Simulation summary

Compound & Symmetry & System & Method & Remark & Result \\
\hline
trigonal Pt$_{4}$Hf$_{3}$S$_{14}$ & P$\bar{3}$, trigonal & - & r²SCAN+rVV10 & - & volume 22 Å3/atom \\
cubic Sc$_{2}$RuSn & Fm$\bar{3}$m, cubic & - & r2SCAN & - & D$_{calc}$ 6.71 g/cm3; atomisation energy per atom 4.96 eV/atom; DOS at the Fermi level 0.502 per eV per atom \\
orthorhombic Tl$_{2}$SiO$_{3}$ & Cmc2$_{1}$, orthorhombic & - & r2SCAN & - & volume 18 Å3/atom \\
orthorhombic Pd$_{2}$GeAs & Pmn2$_{1}$, orthorhombic & - & linear response in r²SCAN & - & total EPC strength 0.58 \\
orthorhombic Ag$_{2}$ZnSnTe$_{2}$S$_{2}$ & Fmm2, orthorhombic & - & HSEsol & - & high-frequency dielectric constant 8.21; wavenumber of the lowest optical phonon at the Γ point 25 1/cm; highest zone-centre vibrational frequency including the LO shift 321 1/cm \\
cubic Si$_{2}$OBr$_{6}$ & Pa$\bar{3}$, cubic & - & HSE06+D3 & relaxed again to an a axis 10% shorter than its try's & highest zone-centre vibrational wavenumber from HSE06, excluding the LO shift 1146 1/cm \\
trigonal trifluoramine (NF$_{3}$) & P$\bar{3}$, trigonal & - & r²SCAN+rVV10 & - & D$_{calc}$ 2.21 g/cm3; atomisation energy per atom 2.39 eV/atom \\
PtZnP6 & Pn-3 & - & HSE06 & - & theoretical VBM–CBM gap 0.0 eV \\
NdNbO4 & P2/c & - & r²SCANh & - & D$_{calc}$ 6.34 g/cm3; energy relative to competing phases 6 meV per atom \\
In2SeS & P212121 & - & r²SCAN+rVV10 & - & theoretical VBM–CBM gap 1.5 eV \\
orthorhombic CdZnInSbTe$_{2}$ & Pmn2$_{1}$, orthorhombic & - & r²SCAN+rVV10 & - & total magnetic moment per atom 0.0 μB per atom \\
tetragonal zirconium monosilicide (ZrSi) & I4$_{1}$/amd, tetragonal & (001) surface plane & r2SCAN & - & work function Φ 3.2 eV \\
rhombohedral Ti$_{4}$SiC$_{3}$ & R$\bar{3}$m, rhombohedral & - & r2SCAN & - & B$_{0}$ 199 GPa \\
hexagonal copper(I) arsenide (Cu$_{3}$As) & P6$_{3}$/mmc, hexagonal & - & r2SCAN & - & B$_{0}$ 134 GPa \\
hexagonal Ga$_{2}$TeSe & P6$_{3}$mc, hexagonal & - & r²SCAN+rVV10 & - & volume 27 Å3/atom \\
orthorhombic Cs$_{2}$TeSe$_{2}$(021) slab & Cmc2$_{1}$, orthorhombic & - & r²SCAN+rVV10 & - & surface energy per unit area 0.3 J/m² \\
orthorhombic Li$_{3}$InSn$_{2}$(111) slab & Cmcm, orthorhombic & - & r²SCAN+rVV10 & - & surface energy per unit area 0.6 J/m² \\
orthorhombic CaPt$_{3}$O$_{6}$ & Cmmm, orthorhombic & - & r²SCAN, at 300 K with vibrations & - & mean atomic volume at T = 300 K (r²SCAN, lattice vibrations included) 11.99 Å3/atom \\
CuCdBe2AlTe5 & P1 & - & HSE06 & - & theoretical VBM–CBM gap 2.5 eV \\
orthorhombic Sc$_{2}$MgB$_{6}$ & Pbam, orthorhombic & - & r2SCAN & - & shear modulus μ 165 GPa; Young's modulus E 378 GPa \\
tetragonal ScCo$_{2}$Si$_{2}$(103) slab & I4/mmm, tetragonal & NM calculation & PBEsol & - & surface energy per unit area 2.1 J/m² \\
tetragonal Ta$_{8}$MoGa$_{2}$Sn(100) slab & P4$_{2}$/mmc, tetragonal & - & r2SCAN & - & surface energy per unit area 2.4 J/m² \\
LaRhTeO6 & P312 & temperature: 300 & Boltzmann equation in PET-MAD, on a structure that the potential relaxed and DFT didn't & - & average κ$_{L}$ at 300 K (MLIP, BTE) 5.93 W/mK; phonon thermal conductivity in the direction of highest conductivity at 300 K from Boltzmann transport calculations with an ML potential 6.51 W/mK; smallest eigenvalue of κ$_{lat}$ (ML potential, phonon BTE, T = 300 K) 4.76 W/mK; lattice thermal conductivity anisotropy ratio κ$_{max}$/κ$_{min}$ at 300 K (BTE, machine-learned potential) 1.37; isotopically pure mean κ$_{L}$ at 300 K (MLIP, BTE) 5.95 W/mK; average fractional linewidth Γ/ω at T = 300 K from the phonon BTE with an ML potential 1.13 % \\
tetragonal Ag$_{2}$ZnGeTe$_{4}$ & I$\bar{4}$, tetragonal & - & HSE06+D3 & - & theoretical E$_{g}$ (direct) 1.05 eV; D$_{calc}$ 6.17 g/cm3; energy relative to competing phases 20 meV per atom \\